First-principles data

VHfGe (No. 129) by r²SCAN -> average DOS within approximately ±0.2 eV of the Fermi level 0.391 states/eV per atom
ordered Mg2RhSn0.5Ge0.5 (No. 187), (11-20) surface plane, 6.6 Å film by r²SCAN -> average DOS within approximately ±0.2 eV of the Fermi level 0.519 states/eV per atom
Sc4Te4Se (No. 12) by HSE06 -> average DOS within approximately ±0.2 eV of the Fermi level 0.351 states/eV per atom
Ga2ScLa (No. 225), (110) surface plane, 5.0 Å film by r²SCAN -> average DOS within approximately ±0.2 eV of the Fermi level 1.181 states/eV per atom
Cu3ScY2 (No. 123), (101) surface plane, 9.6 Å film by SOGGA -> average DOS within approximately ±0.2 eV of the Fermi level 0.806 states/eV per atom
rutile CrO2, (100) surface plane, 8.8 Å film by rev-vdW-DF2+U -> average DOS within approximately ±0.2 eV of the Fermi level 0.294 states/eV per atom, spin polarization P close to the Fermi level 100 %, largest on-site spin moment 2.540 μB
CuGaGe (F-43m) by HSE06 -> average DOS within approximately ±0.2 eV of the Fermi level 0.276 states/eV per atom, mean carrier speed at the Fermi energy 12.60 10⁵ m/s
TaZrC2 (No. 129), (001) surface plane, 9.1 Å film by HSE06 -> average DOS within approximately ±0.2 eV of the Fermi level 0.230 states/eV per atom